Simulation summary

Task: estimate the DFT (r2SCAN) result for Hf$_2$CN [R-3m, #166].
Answer: density 13.19 g/cm³, cohesive energy 7.84 eV/atom and states at Fermi level 0.22 per eV per atom

Q: What does DFT (r2SCAN) give for PdTa$_5$Hf$_2$ [P4/mmm, #123]?
A: The density is 15.42 g/cm³, the energy above competing phases is 26 meV/atom, the cohesive energy is 7.25 eV/atom and the states at Fermi level is 1.03 per eV per atom.

Task: estimate the DFT (r2SCAN) result for Zn$_2$Mg$_3$CaAs$_4$ [P-3m1, #164].
Answer: density 4.32 g/cm³ and cohesive energy 2.96 eV/atom

Task: estimate the DFT (r2SCAN) result for Al$_4$ZnCdZr$_2$ [P4/mmm, #123].
Answer: density 5.54 g/cm³, energy above competing phases 40 meV/atom, cohesive energy 3.98 eV/atom and states at Fermi level 0.24 per eV per atom